First-principles data

At the r2SCAN level, Al1 As1 In3 Sb3 in R3m, no. 160 shows a shear modulus (Hill average) of 26.03 GPa, a Young's modulus (Hill average) of 66.47 GPa, an elastic constant C11 of 89.69 GPa, an elastic constant C12 of 33.20 GPa and an elastic constant C13 of 26.50 GPa.

At the r2SCAN+rVV10 level, O6 Pb2 Sn1 Ti1 in P4/mmm, no. 123 shows a computed smallest direct gap of 2.647 eV.

According to r2SCAN, Br1 Cu2 H3 O3 in R-3m, no. 166 has a formation energy of -0.82 eV/atom. In experiments on CuBr2(Cu(OH)2)3 (phase not stated), the formation enthalpy is -378.1 kcal/mol (single crystal, 298 K).

At the HSE06 level, Cd1 Ga2 O6 Pb1 in R-3, no. 148 (P = 3 GPa) shows a computed smallest direct gap of 2.614 eV.

According to GFN1-xTB (tight binding), Mo2 Nb1 Se8 W1 in P-6m2, no. 187 (uniaxially strained by -0.75% along [1-100]) (remark: doubtful: it relaxed to a cell whose proportions differ from the given one's by over 8%) has a volume of 18.9 Å³/atom.

According to LDA, Na4 O9 P2 Ti1 in Cmme, no. 67 has a computed smallest direct gap of 2.786 eV.

According to r2SCAN, Ca2 O6 Ru1 Zr1 in P4/mmm, no. 123 has a net magnetic moment of 0.21 μB/atom.

At the PBEsol level, O6 Pb1 Sr2 Ti1 in P4/mmm, no. 123 shows a volume of 13.8 Å³/atom.